Simulation summary

Task: estimate the DFT (r2SCAN) result for substitutional C on the Si site near the SiO2/4H-SiC(11-20) interface (0.6 Å into the amorphous SiO2 from interface 2, at a site bonded to 1 C + 3 O) (remark: one site in one model; involves a charge that breaks a bond of the interface's own; its depth differs with its charge; the same calculation in HSE06 missed its lab check).
Answer: effective U for charge state -1 0.67 eV

Task: estimate the RPBE//rev-vdW-DF2 result for CH3CH(CH3)N adsorbed on Co/Si-terminated CoSi2(110) (remark: the same calculation in rev-vdW-DF2 missed its lab check).
Answer: formation energy taking CH4(g), NH3(g) and H2(g) as reference states 2.33 eV

Q: What does harmonic transition-state theory on r2SCAN+rVV10//rev-vdW-DF2 give for the reaction Ti(CH3CH(CH3)O)4* → Ti(CH3CH(CH3)O)3(CH3C(CH3)O)* + H* on Si-terminated C54-TiSi2(111) precovered with 4.4 I per nm² (1.82 nm² cell) (remark: the same calculation in rev-vdW-DF2 missed its lab check on clean surfaces' barriers; may be too fast, as any rise to the separated fragments isn't counted)?
A: The log₁₀ of the forward rate constant kf (s⁻¹) at 200 °C is -3.4, the log₁₀ of the forward rate constant kf (s⁻¹) at 300 °C is -0.9, the log₁₀ of the forward rate constant kf (s⁻¹) at 400 °C is 0.9 and the common logarithm of the reaction probability per surface collision from the gas phase at 300 °C, layer blocking not included is -12.1.

Task: estimate the LAK on r2SCAN geometries result for β-Ga2O3 (C2/m) with Nb on 1.67% of the Ga sites (6.3×10²⁰ cm⁻³) (periodic array of neutral dopants, site beside 6 O, at the undoped r2SCAN lattice, site symmetry m, no spin-orbit coupling) (remark: the same calculation in HSE06 missed its lab check; dopant states pin the Fermi level, so the carrier count is an estimate).
Answer: increase in the optical gap ΔEg,opt (undoped host, rigid bands, equal electron density) 0.695 eV, rigid-band electron optical effective mass of the undoped host at equal carrier density 0.372 m_e and unscreened plasma frequency ħω_p (rigid-band model of the undoped host, same electron density) 1.32 eV

Q: What does rev-vdW-DF2 give for the band of the O-H stretch of weakly hydrogen-bonded OH bonded to Si (the higher in wavenumber of 2 such; 2 modes per cell) at the reacting site before the step O-H* + SiH2I2 → O-SiH2I* + HI on α-cristobalite SiO2(101) with 4.9 single silanols per nm² (1.6 nm² cell) (remark: such values missed their lab check in r2SCAN+rVV10)?
A: The intensity-weighted centroid of the harmonic frequencies is 3622 cm-1.

Q: What does DFT (r2SCAN) give for a Zn atom (neighbours O at 1.96, 2.04 and 2.35 Å; H at 1.60 Å; nearest metal Ga at 2.64 Å; 1.6 Å from the defect) at an O vacancy with one H 2.2 Å away (charge -1; as H on metal; the missing O was bonded to 1 Ga and 3 Zn; the metals nearest to the vacant site are Ga at 1.5 Å, Zn at 1.7 Å, Zn at 1.8 Å, Zn at 2.0 Å and Ga at 3.3 Å) in amorphous GaZnO_x (Ga/Zn = 1/1) (remark: not checked against measurements; a learned potential made the glass; metals trap two of the electrons; without the cell's charged background, about 0.2 eV higher per unit of positive charge; with the core hole its sign may differ)?
A: The initial-state Zn 1s binding energy relative to the average for zinc in the defect-free film is 1.19 eV and the initial-state Zn 1s core-level binding energy shift relative to the same atom in the defect-free structure is 0.86 eV.

Q: What does harmonic transition-state theory on RPBE//rev-vdW-DF2 give for the reaction Mo(C6H6)2* → Mo(C6H6)* + C6H6* on Mo(111) (remark: the path may rise further; only an estimate, as no saddle converged; the reactant is unbound in this method, so this means little)?
A: The log₁₀ of the forward rate constant kf (s⁻¹) at 200 °C is -2.7, the log₁₀ of the forward rate constant kf (s⁻¹) at 300 °C is 0.1 and the log₁₀ of the forward rate constant kf (s⁻¹) at 400 °C is 2.0.

Q: What does ωB97M-V//r2SCAN+rVV10 give for the reaction Hf* + 4 F* + 4 SiH4(g) → Hf vacancy + HfH4(g) + 4 SiH3F(g) at a top Hf atom (originally bonded to 6 F; already out on the surface, 6.3 Å from its lattice site) on fluorinated monoclinic HfO2(-111), with 18.3 F per nm² (in a rebuilt form of the surface, 1.31 nm² cell) (remark: r2SCAN+rVV10 missed its lab check on which materials etch; the last uptake includes an O atom's return to its site; the surface has many rebuilt forms, and lower ones may exist; the surface is metastable, as it has a lower form)?
A: The energy change of the overall reaction per etched atom is 7.19 eV.